{"formula": "amorphous InGaZnO4 of low density (4.75 g/cm³)", "case": "O atom (bonded to 2 In, 1 Ga and 1 Zn; 2.95 Å from the defect) at an O vacancy holding one H (charge +1; as H on metal; the missing O was bonded to 2 In and 1 Ga; nearest metals Ga at 1.8 Å, In at 2.3 Å, In at 2.4 Å, Ga at 3.3 Å and Zn at 3.4 Å)", "xc": "DFT (r2SCAN)", "remark": "not checked against measurements; a learned potential made the glass; without the cell's charged background, about 0.2 eV higher per unit of positive charge; with the core hole its sign may differ", "initial-state contribution to the O 1s binding energy shift from the average over O atoms in the defect-free film [eV]": 0.61, "O 1s BE shift (initial state only, same atom, defective minus pristine) [eV]": 0.23}
{"formula": "MoO₂(NH)Br* → MoO₂NBr* + H* on the Mo/N-terminated β-Mo₂N(001) surface", "xc": "rev-vdW-DF2", "remark": "this method missed its lab check; the program warned about an electronic state", "reaction barrier measured from the adsorbed reactant [eV]": 1.62}
{"formula": "In₂O₃ (amorphous)", "case": "O atom (bonded to 3 In; 3.48 Å from the defect) at an O vacancy holding one H (charge +1; as H on metal; the missing O was bonded to 3 In; nearest metals In at 2.1 Å, In at 2.3 Å, In at 3.1 Å, In at 3.7 Å and In at 3.9 Å)", "xc": "DFT (r2SCAN)", "remark": "such values missed their lab check; a learned potential made the glass; includes a lasting rearrangement of the glass", "NQCC C_Q for ¹⁷O [MHz]": -4.93, "quadrupolar asymmetry parameter ηQ": 0.69}
{"formula": "the reaction Ir(cod)(Cp)* + O* → Ir(cyclo[CCHCHCHCH])(cod)* + OH* on Ir(111)", "case": "cod: 1,5-cyclooctadiene", "xc": "harmonic transition-state theory on rev-vdW-DF2", "remark": "this method missed its lab check on barriers; a lower path, on which other bonds change too, may exist; only an estimate, as no saddle converged", "log10(kf/s⁻¹) at 200 °C, per site at unit coverages": 6.0, "log10(kf/s⁻¹) at 300 °C, per site at unit coverages": 7.2, "log10(kf/s⁻¹) at 400 °C, per site at unit coverages": 8.2, "300 °C reverse rate constant per site at unit coverages, log10(k/s⁻¹)": -14.0}
{"formula": "the gas-phase ion-pair formation e⁻ + WF5(SMe) → WF4(SMe)⁺ + F⁻ + e⁻", "xc": "B2GP-PLYP-D3(BJ)//ωB97X-D3(BJ)", "remark": "not checked against measurements", "Eth (thermochemical, 0 K) [eV]": 9.19}
{"formula": "isolated neutral Ag–La diatomic system", "case": "lowest state found, referenced to the free atoms", "xc": "scalar-relativistic LDA", "remark": "not checked against measurements", "interatomic potential at 1.4 Å [eV]": 42.11, "interatomic potential at 1.5 Å [eV]": 26.73, "interatomic potential at 1.6 Å [eV]": 16.72, "interatomic potential at 1.8 Å [eV]": 5.856, "interatomic potential at 2 Å [eV]": 1.112, "interatomic potential at 2.2 Å [eV]": -1.066}
{"formula": "low quartz (O₂Si)", "case": "Ir_Si, overall spin moment 2 μB when the defect charge is +1, 3 μB when it is 0, metastable arrangement when it is +1", "xc": "hybrid DFT (HSE06)", "ΔQ (+1/0) [amu^½ Å]": 3.95, "max. atomic displacement, +1/0 [Å]": 0.32}
{"formula": "polar o-ZrO₂ co-doped with cation-site Y (3.12%) and anion-site F (1.56%)", "case": "0 GPa, Zr₃₁YO₆₃F quasirandom supercell, single configuration, single domain, 1-axis on the long axis, 3-axis on the polarization vector as defined from cubic fluorite", "xc": "hybrid DFT (HSE06)", "remark": "not checked against measurements", "elastic stiffness C44 [GPa]": 88, "elastic stiffness C55 [GPa]": 81, "elastic stiffness C66 [GPa]": 119}
{"formula": "normal spinel Al₂MgO₄", "case": "Mo_Al", "xc": "DD-RSH-CAM", "luminescence band width at 300 K for capture of an electron by the defect with charge +1 [eV]": 0.80}
{"formula": "MFM capacitor at V = 0 (film: Pca21 ZrO₂ (001), both electrodes: MoN (0001) with Mo termination)", "case": "8 cation layers thick, NiAs-type MoN strained to match the film, abrupt interfaces, single domain, polarization referenced to cubic fluorite", "xc": "r²SCAN+rVV10", "remark": "this method missed its lab check; the electrode is strained by up to 7.6%; includes any change in the interface's bonding", "switching-induced shift of the electron injection barrier (P away from minus toward the electrode) [eV]": -0.71, "thick-film-scaled change in the interfacial barrier EC − EF on ferroelectric switching (P away from minus toward the electrode) [eV]": -0.58, "λ_eff of the electrode/film interface [Å]": -0.048}
{"formula": "amorphous Ga-Zn mixed oxide with a molar Ga-to-Zn ratio of 1:1", "case": "O atom (neighbours Ga at 1.85 Å (which has 4 O), Ga at 1.86 Å (3 O), Zn at 2.00 Å (5 O); 3.38 Å from the defect) at an O vacancy (charge +1; the missing O was bonded to 2 Ga and 2 Zn; nearest metals Zn at 1.9 Å, Ga at 2.0 Å, Ga at 2.5 Å, Zn at 2.6 Å and Zn at 3.1 Å)", "xc": "DFT (r2SCAN)", "remark": "a learned potential made the glass; this form is never the stable one in HSE06", "spin-up minus spin-down s-electron count in the atomic PAW sphere [electrons]": 0.003, "p-orbital spin population in the atom's PAW sphere [electrons]": 0.050}
{"formula": "β-N₄Si₃", "case": "Fe_Si, charge +1, spin 5/2, about Cs symmetry, nucleus: N with 2 Si at 1.74 Å and 1 Fe at 1.85 Å, 1.85 Å from the atom with the most spin", "xc": "r²SCAN on HSE06 geometries", "remark": "a state with opposed spins is lower; not HSE06's ground state", "e²Qq/h (¹⁴N) [MHz]": 2.04, "atomic spin population (Voronoi partitioning) [electrons]": 0.018}
{"formula": "HfO₂ in the tetragonal P42/nmc structure with Ba replacing 3.12% of the cations, charge-balanced by vacancies on 1.56% of the O sites", "case": "-1% biaxial strain relative to the polar phase's (001) plane, lowest-energy orientation for this phase, one Hf₃₁BaO₆₃ SQS cell", "xc": "DFT (r2SCAN)", "remark": "the same calculation in r2SCAN+rVV10 missed its lab check; the tetragonal cell is distorted, and is tetragonal only on average", "relative energy with respect to the ferroelectric Pca2_1 film [meV per formula unit]": 71.7}
{"formula": "amorphous In-Ga-Zn oxide (In:Ga:Zn = 2:1:1)", "case": "Zn atom (bonded to 4 O at 1.95 to 2.03 Å), defect-free, quenched sample 4", "xc": "HSE06 on r²SCAN geometries", "remark": "such values missed their lab check; a learned potential made the glass", "⁶⁷Zn quadrupolar coupling constant C_Q [MHz]": -19.9}
{"formula": "amorphous multicomponent oxide with In, Ga and Zn cations in a mole ratio of 4:2:3", "case": "Zn atom (bonded to 3 O and 1 H; to 4 O without the defect; 2.04 Å from the defect) at an O vacancy holding one H (charge -1; as H on metal; the missing O was bonded to 1 In, 1 Ga and 2 Zn; nearest metals Ga at 1.7 Å, Zn at 2.1 Å, In at 2.5 Å, Zn at 2.9 Å and Zn at 3.5 Å)", "xc": "HSE06 on r²SCAN geometries", "remark": "such values missed their lab check; a learned potential made the glass; it may ionize in a larger cell; metals trap two of the electrons, and in HSE06 such forms are almost never as stable as charge +1", "⁶⁷Zn quadrupolar coupling constant C_Q [MHz]": -43.0}
{"formula": "freestanding (001)-oriented monoclinic Hf₀.₅Zr₀.₅O₂ (P21/c) thin film with a thickness of 12 cation layers", "case": "alternately stacked hafnium and zirconium planes, uncoated", "xc": "r²SCAN+rVV10", "remark": "not checked against measurements", "⟨d_bond⟩ in cation layer 7 from the higher-E_vac face [Å]": 2.134, "⟨d_bond⟩ in cation layer 8 from the higher-E_vac face [Å]": 2.134, "⟨d_bond⟩ in cation layer 9 from the higher-E_vac face [Å]": 2.133, "⟨d_bond⟩ in cation layer 10 from the higher-E_vac face [Å]": 2.131, "⟨d_bond⟩ in cation layer 11 from the higher-E_vac face [Å]": 2.122, "⟨d_bond⟩ in cation layer 12 from the higher-E_vac face [Å]": 2.061}
{"formula": "Cu2O(100) with 5.6 bridging OH per nm² (a model of copper's native oxide)", "case": "reaction O-H* + Ru(PhEt)(Et-chd) → O-Ru(Et-chd)(PhEt·H)* (Ru(PhEt)(Et-chd) = (1-ethyl-1,4-cyclohexadiene)(ethylbenzene)ruthenium), 1.43 nm² cell, gas at 10 Pa", "xc": "transition-state theory on HSE06-D3(BJ)//r²SCAN+rVV10", "remark": "r2SCAN+rVV10 missed its lab check on sticking probabilities; a lower path may exist; crowded by its periodic images; the product can fall back, so it assumes a further step that takes 1 s; with estimated vibrations", "log10 of the net rate per site in s⁻¹ at 150 °C, for this reaction in the absence of competing ones": -17.0, "log10 of the net rate per site in s⁻¹ at 250 °C, for this reaction in the absence of competing ones": -16.4, "log10 of the net rate per site in s⁻¹ at 350 °C, for this reaction in the absence of competing ones": -16.3, "log10 of the net rate per site in s⁻¹ at 450 °C, for this reaction in the absence of competing ones": -16.2}
{"formula": "an isolated pair of neutral La and Hf atoms", "case": "lowest electronic state found, relative to the separate atoms", "xc": "scalar-relativistic r²SCAN", "remark": "not checked against measurements; r2SCAN's free La atom has a configuration that isn't the lowest in CCSD(T); lacks spin-orbit coupling, which matters here", "interatomic potential at 1.1 Å [eV]": 190.6, "interatomic potential at 1.2 Å [eV]": 123.2, "interatomic potential at 1.3 Å [eV]": 80.37, "interatomic potential at 1.4 Å [eV]": 52.02, "interatomic potential at 1.5 Å [eV]": 33.61, "interatomic potential at 1.6 Å [eV]": 21.19}
{"formula": "gaseous EtCp⁺", "case": "triplet, cation of: ethylcyclopentadienyl radical", "xc": "ωB97X-D3(BJ)", "remark": "a ground state's spin is unsure", "Hirshfeld spin population of the CH₂ fragment": 0.09, "Hirshfeld spin population on the C atom not bonded to H": 0.34, "minimum Hirshfeld spin population on a single CH group": 0.36, "highest Hirshfeld spin density on any one CH group": 0.43}
{"formula": "gaseous SiMe2(NMe2)", "case": "name: (dimethylamido)dimethylsilicon", "xc": "ωB97X-D3(BJ)", "vibrational zero-point energy [eV]": 4.275}
{"formula": "SiH₂CH₃* decomposition to CH₃* + SiH₂* on an Si-terminated IrSi(011) slab with axes labelled so that b < a < c", "xc": "harmonic transition-state theory on r²SCAN+rVV10//rev-vdW-DF2", "remark": "the same calculation in rev-vdW-DF2 missed its lab check on barriers", "log10(k1/s⁻¹), forward step, T = 200 °C": 4.1, "log10(k1/s⁻¹), forward step, T = 300 °C": 5.6, "log10(k1/s⁻¹), forward step, T = 400 °C": 6.6, "300 °C reverse rate constant per site at unit coverages, log10(k/s⁻¹)": 2.5}
{"formula": "Nb-substituted InGaZnO₄ (R3m, 25% of the Zn sublattice, 3.1×10²¹ cm⁻³)", "case": "host crystal with unmixed Ga and Zn layers at its undoped r2SCAN lattice constants, regularly spaced neutral dopants, without spin-orbit effects", "xc": "DFT (r2SCAN)", "remark": "not checked against measurements; the valence band edge is ill-defined", "shift on doping of the fourth-lowest level into which the valence band edge splits (majority spin) [eV]": -0.496, "spectral weight of the fourth-lowest level into which the valence band edge splits (majority spin) [%]": 31, "shift on doping of the fifth-lowest level into which the valence band edge splits (majority spin) [eV]": 5.006, "spectral weight of the fifth-lowest level into which the valence band edge splits (majority spin) [%]": 14}
{"formula": "the gas-phase dissociation ZrCl2(NMe2)2 → ZrCl(NMe2)2 + Cl", "xc": "B2GP-PLYP-D3(BJ)//ωB97X-D3(BJ)", "remark": "not checked against measurements", "BDE at 0 K [eV]": 5.28}
{"formula": "aqueous-phase scission of the silicon–germanium bond in Si(SiH₃)₂(OH)-GeH₃ (a molecular model for SiGe) by the HF₂⁻ ion", "case": "3 extra explicit H2O, [etchant] = 1 M, associative pathway", "xc": "ωB97M-V/C-PCM//B3LYP-D4", "remark": "this method missed its lab check; the change with temperature is unreliable; rough, as its top isn't a saddle; ωB97M-V's barriers for Ge and SiGe are far above those from measured etch rates", "log10 of the reaction rate per bond in 1/s from the Eyring equation at 80 °C with 1 M etchant": 2.5}